Formula; Symmetry; Functional; Volume [Å³ per atom]
Cs2Tl3I7; Amm2; r2SCAN+rVV10; 45.6